First-principles data

RPBE ΔSCF on r2SCAN+rVV10 geometries predicts that a Pt atom (bonded to 7 C) of intact adsorbed Pt(MeCp)Me3 on bare (0001)-oriented cobalt surface (coverage 1.19 per nm²) (remark: not checked against measurements; at best metastable, as a reacted form is lower; a charge-transfer final state, so the main line may lie higher; less sure for a transition metal in a compound) has a core-level Pt 4f7/2 binding-energy shift (relative to Pt bonded to 8 C in gaseous Pt(MeCp)Me3, after adding the adsorbate-free surface's work function) of -0.72 eV.
r2SCAN ΔSCF on r2SCAN+rVV10 geometries predicts that a Pt atom (in C9H15Pt; bonded to 8 C) of the adsorbed product of the step Pt(MeCp)Me3 → C9H15Pt* + H* (Pt(MeCp)Me3 dissociates at a C-H bond of the ring's methyl) on bare (111)-oriented platinum surface (coverage 0.94 per nm²) (remark: not checked against measurements; the program warned about the relaxation's electronic state; the product may have lower forms; a charge-transfer final state, so the main line may lie higher; less sure for a transition metal in a compound) has a core-level Pt 4f7/2 binding-energy shift (relative to Pt bonded to 8 C in gaseous Pt(MeCp)Me3, after adding the adsorbate-free surface's work function) of -0.13 eV and a final-state (screening) part of the Pt 4f7/2 shift (relative to Pt bonded to 8 C in gaseous Pt(MeCp)Me3, after adding the adsorbate-free surface's work function) of -2.47 eV.